DFT results

compound	system	functional	maximum C-B-N angle [degrees]
gaseous BMe3(NHMe2)⁺	doublet, cation of: (dimethylamine)trimethylboron	ωB97X-D3(BJ)	116